Calculated properties

Compound & Symmetry & System & Functional & Remark & net spin magnetization integrated over the cell [μB] & Maximum spin magnetic moment on a single atom [μB] \\
\hline
double perovskite Ba$_2$CoO$_6$Re & - & neutral vacant Co site (VCo), supercell of 40 atoms & vdW-DF2 & not the ground state & 7 & 2.336 \\
F$_3$HNa$_4$ & Pm-3m & Ca substituting for Na (CaNa) (next to 4 F and 2 H), on 1 of 16 sublattice sites & DFT (PBEsol) & doubtful & 0.312 & 0.006 \\